First-principles data

With PBEsol, we obtain for the band of the antisymmetric N-C stretch of CH3 bonded to N (mixed with the rock of CH3 bonded to N; the lower in wavenumber of 2 such; one mode per cell) at the reacting site after the step O-HfCl3* + Me2NNH2 → O-HfCl2(NHNMe2)* + HCl (earlier: HfCl4 binds at O-H and loses Cl as HCl) on (101) surface of α-cristobalite SiO₂ with 4.9 Q³ silanols/nm² (cell area 1.6 nm²) (remark: such values missed their lab check in r2SCAN+rVV10; the product may have lower forms) a ν̃_harm of 987 cm-1.